With LDA, we obtain for Zn5Zr [#65] (remark: doubtful: it includes the strain energy of another functional's geometry) a ΔEf of -0.2 eV/atom.
When SnZnCu2Se4 (I-4) is measured, the formation enthalpy is -391.91 kJ/mol (298 K, calorimetry from elements). Calculations on SnZnCu2Se4 [#121] with PBEsol yield a ΔEf of -0.4 eV/atom.